Computed values

With LAK on r2SCAN geometries, we obtain for an O atom (bonded to 3 In and 1 Zn at 2.10 to 2.20 Å) in amorphous In-Zn oxide (In:Zn = 2:1) (defect-free, quenched sample 3) (remark: such values missed their lab check; a learned potential made the glass) a ¹⁷O quadrupole coupling C_Q (eQV_zz/h) of -2.49 MHz.
Calculations on an O atom (bonded to 1 Ga and 3 Zn; to 1 Ga and 2 Zn without the defect; 3.15 Å from the defect) at interstitial H (charge -1; as a hydroxyl; nearest metals Zn at 2.2 Å, Zn at 2.4 Å, Zn at 2.4 Å, Zn at 2.4 Å and Zn at 2.8 Å) in a-GaZnO (Ga:Zn = 1:5) with HSE06 on r2SCAN geometries (remark: such values missed their lab check; a learned potential made the glass; it may ionize in a larger cell; metals trap two of the electrons, and in HSE06 such forms are almost never as stable as charge +1; includes a lasting rearrangement of the glass) yield a ¹⁷O quadrupole coupling C_Q (eQV_zz/h) of 3.36 MHz.
With rev-vdW-DF2, we obtain for the band of the O-H stretch of hydrogen-bonded OH bonded to Si (the lower in wavenumber of 2 such; one mode per cell) at the reacting site before the step O-H* + SiMe3(OMe) → O-SiMe2(OMe)* + CH4 on amorphous SiO2 surface with 4.1 OH groups per nm² (1.5 nm² cell) (remark: not checked against measurements; one small patch, and a learned potential made the glass) an out-of-plane IR intensity per cell of 30 km/mol.
Calculations on Os on Ti's site in tetragonal SrTiO3 (I4/mcm) (net spin 2 μB at charge 0 and 1 μB at charge -1) with HSE06 (remark: depends on the cell's size; may include a distortion of the host itself; such values missed their lab check) yield an E_rel (q = 0, from the q = -1 geometry) of 0.72 eV, a Huang–Rhys factor in charge state 0, starting from the geometry of charge state -1 of 14, a ħω_eff, charge state q = 0, along the 0/-1 configuration coordinate of 40 meV, an E_rel (q = -1, from the q = 0 geometry) of 0.70 eV, a Huang–Rhys factor in charge state -1, starting from the geometry of charge state 0 of 13 and a ħω_eff, charge state q = -1, along the 0/-1 configuration coordinate of 41 meV.
With rev-vdW-DF2, we obtain for the reaction TaI5* → TaI4* + I* on Si-terminated TaSi2(10-12) precovered with 3.9 N(CH3)2 per nm² (1.53 nm² cell) (remark: the surface itself rearranges) a dTS(Ta-I), breaking bond of 3.15 angstrom, an absolute value of the transition-state imaginary frequency, frozen slab of 43 cm-1, a q_Bader(ads) at the TS of -0.51 e and a change in forward activation energy on including zero-point energy of -0.01 eV.
Calculations on a C atom (in C5HF6O2; bonded to 3 F and C; C-F 1.32 to 1.39 Å, C-C 1.55 Å) of reacted hexafluoroacetylacetone (enol) (split into C5HF6O2 (on Hf) and H (on O)) on fluorine-terminated m-HfO2(001) with a bridging F density of 7.6 nm⁻² (coverage 0.95 per nm²) with r2SCAN ΔSCF on r2SCAN+rVV10 geometries (remark: not checked against measurements; one of several forms of this termination; the surface is metastable, as it has a lower form; other products may be lower; less sure, as electrons probably drifted into a level that the hole pulls down) yield a C 1s XPS chemical shift vs. gas-phase Hhfac (reference C bound to 3 F and C, heavy-neighbor distances 1.34, 1.34, 1.34 and 1.52 Å) of -0.67 eV and a final-state (screening) part of the C 1s shift (relative to C bonded to 3 F and C in gaseous Hhfac, 1.34, 1.34, 1.34 and 1.52 Å from its heavy neighbours) of -1.27 eV.
Calculations on a single Sb adatom on bare β-Mo2N(001) with r2SCAN+rVV10 (remark: this method missed its lab check on barriers; the slab's magnetism may be an artefact) yield a lowest hopping diffusion barrier of 1.811 eV.
Calculations on a C atom (bonded to 3 H and N; C-N 1.47 Å; one of 3 alike) of intact adsorbed SiH2(NMe2)2 on Ru(0001)-(2×2) with 0.25 ML of O in hcp sites (coverage 0.99 per nm²) with r2SCAN ΔSCF on r2SCAN+rVV10 geometries (remark: its lab check passed, but had no case like this; at best metastable, as a reacted form is lower; a bond of the surface opens) yield a C 1s core-level binding energy relative to EF (calibrated against one experimental peak) of 284.76 eV.
With RPBE on rescaled rev-vdW-DF2 geometries, we obtain for F penetration into TiSi(210) (Si/Ti termination) (axes b < c < a, the most weakly bound atom of an adsorbed layer of 10.3 F atoms/nm² (10 per cell), with the others left on the surface, from its most stable site on the surface to that up to 2.15 Å deep) (remark: not checked against measurements; metastable, as a structure with a displaced host atom lies lower) an overall classical barrier height (ZPE excluded) of 2.49 eV.
Calculations on titanium substituting for zirconium paired with yttrium substituting for zirconium in m-ZrO2 (charge 0, spin 1/2, about C1 symmetry, nucleus: Zr with 7 O at 2.01 to 2.35 Å, 2.19 Å from the atom with the most spin) with HSE06 (remark: a lower, rearranged state exists; the isotropic part is numerically unsure by about 3 MHz; the isotropic part lacks core polarization) yield an isotropic component of the ⁹¹Zr hyperfine tensor of 11.9 MHz.
With optB88-vdW//rev-vdW-DF2, we obtain for CH2CF2* → CHCF2* + H* on Rh(100) (remark: the same calculation in rev-vdW-DF2 missed its lab check) an activation energy (Ea) relative to the adsorbed reactant state of 0.58 eV and a transition-state energy relative to the gas-phase reactant of -0.83 eV.
With PBE0-D3(BJ)//ωB97X-D3(BJ), we obtain for the gas-phase dissociation SbMe2(NiPr2) → SbMe(NiPr2) + CH3 (remark: not checked against measurements) a BDE at 0 K of 2.40 eV.
Calculations on tin substituting for bismuth in tellurobismuthite (Bi2Te3) with r2SCAN+rVV10 yield a no. of unpaired electrons for defect charge 0 of 1, a no. of unpaired electrons for defect charge -1 of 0.0 and a local magnetic moment on the Sn atom in charge state 0, within its PAW sphere of 0.12 μ_B.
Calculations on the etch step (*Si)2(*SiH)Si(NH2) + HF(g) + HF(g) → (*Si)(*SiH)SiF(NH2) + *SiH + HF(g) (HF breaking the Si-Si back bond, with a second HF as the proton's relay) on silicon (100)-(2×1) surface whose dimers each carry one NH2 and one H, with NH2 always on the same side of the row (1.18 nm² cell) with r2SCAN+rVV10 yield a length of the newly formed Si–F bond in the product of 1.63 angstrom and a length of the newly formed Si–H bond in the product of 1.48 angstrom.
Calculations on the gas-phase dissociation CoCp(CO)(OH2) → Co(CO)(OH2) + Cp with ωB97M-V//ωB97X-D3(BJ) (remark: not checked against measurements; a ground state's spin is unsure) yield a BDE at 0 K of 3.06 eV.
Calculations on an ordered monolayer of the carboxylic acid C12H25NO2 (R-COOH → RCOO* + ½ H2, R = 11-aminoundecyl) on bare (110)-oriented tantalum surface (4.35 molecules per nm², 1 per cell) with rev-vdW-DF2 (remark: this kind of calculation missed its lab check; such changes were mostly too negative; a carboxylate has bent over, and binds through its carbon too) yield a work function shift relative to the uncoated surface of -2.38 eV.